Simulation summary

Q: What does GW (G₀W₀@HSE06) give for Pb5S2Se2Te [#12] (uniaxial strain ∥ [010]: -0.75%)?
A: The theoretical E_g is 0.8 eV.

Task: estimate the MACE-MPA-0 (machine-learned potential) result for RuNi2Ga [#123].
Answer: C44 97.33 GPa and Poisson's ratio (Voigt–Reuss–Hill average) 0.334

Task: estimate the r2SCAN meta-GGA result for Zr2N2Te [P63/mmc].
Answer: volume 17 A^3/atom

Q: What does r2SCAN+D3(BJ) give for VNbO5 [P4/nmm] (-0.75% uniaxial strain along [100]) (remark: doubtful)?
A: The electron band mass is 1.58 m_0.

Q: What does SCAN+rVV10 give for Li2SnGeO4 [#8] (remark: doubtful)?
A: The hole effective mass (harmonic mean over directions) is 1.232 m_0.

Task: estimate the PET-MAD-S 1.6 (machine-learned potential) result for K2TaBr6 [Fm-3m] (+1.5% biaxial strain in the (001) plane, other dimensions held).
Answer: E_strain 1.319 meV/atom and direction-averaged in-plane stress σ_ip (positive for tension) 0.425 GPa

Q: What does DFT (PBEsol) give for Na3TaS4 [#121]?
A: The hole effective mass (harmonic mean over directions) is 3.459 m_0.

Q: What does HSE06 hybrid DFT give for ZnSnO3 [#140]?
A: The theoretical E_g is 2.2 eV.
In the lab, ZnSnO3 (phase not stated) shows a band gap of 3.5 eV (1e+20 carriers per cm³).